DFT results

At the RPBE level, silver grain-boundary diffusion along the CSL Σ5 (310)[001] symmetric tilt boundary in face-centred cubic rhodium (remark: the same calculation in r2SCAN missed its lab check) shows an energy of substitutional Ag relative to the lowest-energy Ag configuration there of 0.00 eV, a relative energy of the substitutional Ag–vacancy pair on Rh sites, referenced to the most stable Ag state there of 1.01 eV and an E(Ag interstitial or interstitialcy) − E(most stable Ag state there) of 0.92 eV.